With DFT-r2SCAN, we obtain for interstitial hydrogen in amorphous indium zinc oxide (In:Zn = 1:5) (E$_F$ − E$_{CBM}$ = 0, Δμ = 0 with respect to ½H$_2$) (remark: a learned potential made the glass; not checked against measurements) a std. dev. over samples of E$_f$ at the most stable site, charge +1 of 0.10 eV and a sample-to-sample standard deviation of the defect formation energy at the lowest-energy site (q = -1, only hydride configurations counted at q = -1) of 0.28 eV.
With DFT-HSE06, we obtain for interstitial hydrogen in amorphous indium gallium oxide (In:Ga = 1:5) (E$_F$ − E$_{CBM}$ = 0, Δμ = 0 with respect to ½H$_2$) (remark: a learned potential made the glass; not checked against measurements) a std. dev. over samples of E$_f$ at the most stable site, charge +1 of 0.20 eV and a sample-to-sample standard deviation of the defect formation energy at the lowest-energy site (q = -1, only hydride configurations counted at q = -1) of 0.22 eV.
With HISS, we obtain for interstitial H in amorphous Ga2O3 (Fermi level at the conduction band minimum, against ½H2) (remark: a learned potential made the glass; not checked against measurements) a std. dev. over samples of E$_f$ at the most stable site, charge +1 of 0.21 eV and a sample-to-sample standard deviation of the defect formation energy at the lowest-energy site (q = -1, only hydride configurations counted at q = -1) of 0.26 eV.
Calculations on O vacancy in amorphous In–Ga–Zn–O with a cation ratio In:Ga:Zn of 4:2:3 (E$_F$ − E$_{CBM}$ = 0, Δμ = 0 with respect to ½O$_2$) with HSE06 (relaxed in HSE06) (remark: a learned potential made the glass; not checked against measurements) yield a std. dev. over samples of E$_f$ at the most stable site, charge +2 of 0.12 eV and a std. dev. over samples of E$_f$ at the most stable site, charge 0 of 0.24 eV.
Calculations on hydrogen interstitial defect in amorphous In-Ga-Zn oxide of metal composition In:Ga:Zn = 3:1:1 (E$_F$ − E$_{CBM}$ = 0, Δμ = 0 with respect to ½H$_2$) with DD-PBE0 (remark: a learned potential made the glass; not checked against measurements) yield a std. dev. over samples of E$_f$ at the most stable site, charge +1 of 0.13 eV and a sample-to-sample standard deviation of the defect formation energy at the lowest-energy site (q = -1, only hydride configurations counted at q = -1) of 0.14 eV.
Calculations on hydrogen interstitial defect in amorphous In-Ga-Zn oxide of metal composition In:Ga:Zn = 2:1:3 (E$_F$ − E$_{CBM}$ = 0, Δμ = 0 with respect to ½H$_2$) with HISS (remark: a learned potential made the glass; not checked against measurements) yield a std. dev. over samples of E$_f$ at the most stable site, charge +1 of 0.16 eV and a sample-to-sample standard deviation of the defect formation energy at the lowest-energy site (q = -1, only hydride configurations counted at q = -1) of 0.16 eV.
Calculations on interstitial hydrogen in low-density amorphous InGaZnO$_4$ (5.24 g/cm³) (E$_F$ − E$_{CBM}$ = 0, Δμ = 0 with respect to ½H$_2$) with DFT-r2SCAN (remark: a learned potential made the glass; not checked against measurements) yield a std. dev. over samples of E$_f$ at the most stable site, charge +1 of 0.11 eV and a sample-to-sample standard deviation of the defect formation energy at the lowest-energy site (q = -1, only hydride configurations counted at q = -1) of 0.21 eV.
With HISS, we obtain for interstitial hydrogen in amorphous gallium zinc oxide (Ga:Zn = 1:1) (E$_F$ − E$_{CBM}$ = 0, Δμ = 0 with respect to ½H$_2$) (remark: a learned potential made the glass; not checked against measurements) a std. dev. over samples of E$_f$ at the most stable site, charge +1 of 0.13 eV and a sample-to-sample standard deviation of the defect formation energy at the lowest-energy site (q = -1, only hydride configurations counted at q = -1) of 0.35 eV.